Calculated properties

When beryllium at the silicon position in alpha-quartz SiO₂ in P3₂21, #154 is calculated with DFT (r2SCAN) (remark: this charge state isn't settled), the minimum Be–O interatomic distance in charge state +3 is 1.53 Å, the Δr(Be) from the lattice site, q = +3 is 2.23 Å, the minimum Be–O interatomic distance in charge state +2 is 1.46 Å, the Δr(Be) from the lattice site, q = +2 is 1.84 Å, the minimum Be–O interatomic distance in charge state 0 is 1.58 Å and the Δr(Be) from the lattice site, q = 0 is 0.06 Å.